DFT results

formula	space group	case	theory	result	lab value
D019 Mn3Ge	-	uniaxial strain ε = -0.75% along [0001]	DFT-r2SCAN	lattice parameter a 5.458 Å; c-axis lattice parameter 4.350 Å; crystal density 7.027 g cm⁻³; mean nearest-neighbor separation 2.674 Å; shortest Mn–X distance (X in the first shell) 2.674 Å; longest Mn bond length in the first coordination shell 2.764 Å	unstrained Mn3Ge (D0_19, P63/mmc): a = 5.347 Å (composition Mn3.4Ge)
RbMgSb	P4/nmm	-	DFT-r2SCAN	lattice parameter a 4.890 Å; c-axis lattice parameter 8.568 Å; crystal density 3.753 g cm⁻³; mean nearest-neighbor separation 3.198 Å; shortest Sb–X distance (X in the first shell) 2.931 Å; longest Sb bond length in the first coordination shell 2.931 Å	-
Ba4O3	P-43m	-	DFT-HSE06	lattice parameter a 6.050 Å; crystal density 4.479 g cm⁻³; mean nearest-neighbor separation 2.564 Å; shortest Ba–X distance (X in the first shell) 2.564 Å; longest Ba bond length in the first coordination shell 2.564 Å	-
Sn3Ge2Si	Imm2, no. 44	-	DFT-r2SCAN	lattice parameter a 4.304 Å; unit-cell edge length b 12.82 Å; c-axis lattice parameter 6.103 Å; crystal density 5.221 g cm⁻³; mean nearest-neighbor separation 2.523 Å	-
YScAu2Ga2	C2/m	-	DFT-r2SCAN	lattice parameter a 7.680 Å; unit-cell edge length b 4.431 Å; c-axis lattice parameter 6.892 Å; crystal density 9.448 g cm⁻³; mean nearest-neighbor separation 2.732 Å; mean interatomic distance between yttrium and its 14 nearest neighbouring atoms 3.246 Å	-
CaMg2Bi2	P-3m1, no. 164	+0.75% isotropic strain within the (0001) plane	DFT-r2SCAN	lattice parameter a 4.783 Å; c-axis lattice parameter 7.670 Å; crystal density 5.537 g cm⁻³; mean nearest-neighbor separation 3.011 Å; shortest Bi–X distance (X in the first shell) 2.931 Å; longest Bi bond length in the first coordination shell 3.330 Å	unstrained CaMg2Bi2 (Al2CaSi2 type, P-3m1): a = 4.73, c = 7.68 Å (X-ray diffraction), density 5.8 g/cm³ (direct density measurement)
ZrTe2S6	C2/m, no. 12	-	r2SCAN+D3(BJ)	lattice parameter a 12.06 Å; unit-cell edge length b 3.746 Å; c-axis lattice parameter 10.61 Å; crystal density 4.079 g cm⁻³; mean nearest-neighbor separation 2.599 Å; angle β between the conventional lattice vectors a and c 113.8 degrees	-
Pd4Ag	C2/m, no. 12	-	DFT-r2SCAN	lattice parameter a 4.834 Å; unit-cell edge length b 13.96 Å; c-axis lattice parameter 2.781 Å; crystal density 11.54 g cm⁻³; mean nearest-neighbor separation 2.753 Å; mean interatomic distance between palladium and its 12 nearest neighbouring atoms 2.787 Å	-
Ga2Al2AsSb3	P3m1, no. 156	+1% isotropic strain within the (11-20) plane	DFT-r2SCAN	lattice parameter a 4.287 Å; c-axis lattice parameter 14.21 Å; crystal density 4.687 g cm⁻³; mean nearest-neighbor separation 2.596 Å; shortest Al–X distance (X in the first shell) 2.643 Å; longest Al bond length in the first coordination shell 2.697 Å	-
Pb5SnS2Te4	Pm, no. 6	-	DFT-r2SCAN	lattice parameter a 7.716 Å; unit-cell edge length b 4.479 Å; c-axis lattice parameter 11.13 Å; crystal density 7.465 g cm⁻³; mean nearest-neighbor separation 2.976 Å; angle β between the conventional lattice vectors a and c 90.56 degrees	-
LaIrSiN	P4/nmm, no. 129	-	DFT-r2SCAN	lattice parameter a 4.019 Å; c-axis lattice parameter 8.213 Å; crystal density 9.345 g cm⁻³; mean nearest-neighbor separation 2.073 Å	-
NaLiCdO2	P3m1, no. 156	-3% isotropic strain within the (11-20) plane	DFT-r2SCAN	lattice parameter a 3.328 Å; c-axis lattice parameter 6.047 Å; crystal density 4.864 g cm⁻³; mean nearest-neighbor separation 2.104 Å; shortest O–X distance (X in the first shell) 1.920 Å; longest O bond length in the first coordination shell 2.381 Å	-
Ca2Pt2Sn	Immm, no. 71	-	DFT-r2SCAN	lattice parameter a 4.450 Å; unit-cell edge length b 5.739 Å; c-axis lattice parameter 8.844 Å; crystal density 8.661 g cm⁻³; mean nearest-neighbor separation 2.842 Å	-
wurtzite CdO	-	-	DFT-PBEsol	lattice parameter a 3.637 Å; c-axis lattice parameter 5.687 Å; crystal density 6.544 g cm⁻³; mean nearest-neighbor separation 2.192 Å; mean interatomic distance between oxygen and its 4 nearest neighbouring atoms 2.198 Å	CdO (cubic, Fm-3m): density 8150 kg/m³ (298 K)
GaAl2P2Sb	I-4m2, no. 119	+1% isotropic strain within the (001) plane	DFT-r2SCAN	lattice parameter a 4.067 Å; c-axis lattice parameter 16.98 Å; crystal density 3.635 g cm⁻³; mean nearest-neighbor separation 2.446 Å; shortest P–X distance (X in the first shell) 2.411 Å; longest P bond length in the first coordination shell 2.419 Å	-
AlB2-type VB2	-	-	DFT-r2SCAN	lattice parameter a 2.985 Å; c-axis lattice parameter 3.014 Å; crystal density 5.180 g cm⁻³; mean nearest-neighbor separation 1.912 Å; shortest V–X distance (X in the first shell) 2.289 Å; longest V bond length in the first coordination shell 2.289 Å	a = 2.998, c = 3.057 Å (AlB2 type), density 5070 kg/m³
In4PAsSb2	P-42m, no. 111	-	DFT-r2SCAN	lattice parameter a 6.277 Å; c-axis lattice parameter 6.293 Å; crystal density 5.416 g cm⁻³; mean nearest-neighbor separation 2.668 Å	-
VFeF6	R-3, no. 148	-1% isotropic strain within the (0001) plane	DFT-PBEsol	lattice parameter a 5.292 Å; c-axis lattice parameter 13.33 Å; crystal density 3.401 g cm⁻³; mean nearest-neighbor separation 1.883 Å; shortest F–X distance (X in the first shell) 1.871 Å; longest F bond length in the first coordination shell 1.970 Å	-
Al4N3P	Pm, no. 6	+1.5% isotropic strain within the (001) plane	DFT-HSE06	lattice parameter a 5.365 Å; unit-cell edge length b 3.323 Å; c-axis lattice parameter 5.692 Å; crystal density 2.961 g cm⁻³; mean nearest-neighbor separation 1.955 Å; shortest Al–X distance (X in the first shell) 1.859 Å	-
In2Al3As5	I-4m2, no. 119	1 GPa	DFT-HSE06	lattice parameter a 4.112 Å; c-axis lattice parameter 29.14 Å; crystal density 4.618 g cm⁻³; mean nearest-neighbor separation 2.492 Å; shortest As–X distance (X in the first shell) 2.462 Å; longest As bond length in the first coordination shell 2.606 Å	-
Zr2SSeTe2	P3m1, no. 156	uniaxial strain ε = +1% along [11-20]	r2SCAN+D3(BJ)	lattice parameter a 3.859 Å; c-axis lattice parameter 12.81 Å; crystal density 5.485 g cm⁻³; mean nearest-neighbor separation 2.715 Å; shortest Zr–X distance (X in the first shell) 2.563 Å; longest Zr bond length in the first coordination shell 2.911 Å	-
AgSnBr3	P1	-	DFT-PBEsol	lattice parameter a 4.315 Å; unit-cell edge length b 6.018 Å; c-axis lattice parameter 6.935 Å; crystal density 4.569 g cm⁻³; mean nearest-neighbor separation 2.689 Å; mean interatomic distance between tin and its 6 nearest neighbouring atoms 2.993 Å	-
CaO3	Aea2, no. 41	+1.5% isotropic strain within the (001) plane	DFT-r2SCAN	lattice parameter a 5.741 Å; unit-cell edge length b 6.171 Å; c-axis lattice parameter 5.530 Å; crystal density 2.986 g cm⁻³; mean nearest-neighbor separation 1.683 Å; shortest Ca–X distance (X in the first shell) 2.390 Å	-
GeSb2Se4	R-3m, no. 166	0.5 GPa	r2SCAN+rVV10	lattice parameter a 3.998 Å; c-axis lattice parameter 38.46 Å; crystal density 5.913 g cm⁻³; mean nearest-neighbor separation 2.788 Å; shortest Se–X distance (X in the first shell) 2.779 Å; longest Se bond length in the first coordination shell 2.989 Å	-